Calculated properties

formula  space group  method  result
ordered Hf0.5Zr0.5CuSi2  P4mm  r²SCAN  absorption of a small sphere in water (400 to 700 nm) 13 μm²/μm³; absorption of a small sphere in water (700 to 1350 nm) 4.8 μm²/μm³
Br16 Os3 Sc12  P-1  r²SCAN+rVV10  net magnetic moment 0.13 μB per atom
Ruddlesden–Popper Cs2SnI4  -  r²SCAN+rVV10  electrons per atom (filled shells, Cs 5p) 6.0; band centre from the valence band top (filled shells, Cs 5p) -9.03 eV; electrons per atom (filled shells, Sn 5s) 1.9; band centre from the valence band top (filled shells, Sn 5s) -6.19 eV; electrons per atom (filled shells, Sn 5p) 1.8; electrons per atom (filled shells, I 5p) 5.5
tritin octafluoride  P2_1/c  HSE06  calculated least direct gap 4.65 eV; calculated band gap with spin-orbit coupling 4.49 eV; calculated least direct gap with spin-orbit coupling 4.64 eV
ZrCo4Zn8  I4/mmm  r²SCAN  width of hyperbolic range 0.00 eV; mean interband ε2 from 800 to 2500 nm 40
Ga9 Hf2 Sc1  P4/mmm  r²SCAN  quadrupole coupling size (Hf) 130 MHz; highest NQR line (Hf) 27.8 MHz
C7H7IN2O  C2/c  r²SCAN+rVV10  energy above hull 297 meV/atom; cohesive energy 4.77 eV/atom; density 2.24 g/cm³; formation energy with spin-orbit coupling -0.092 eV/atom
Mo1 Ni5 Pt6  Cmmm  r²SCAN  volume 13.4 Å³ per atom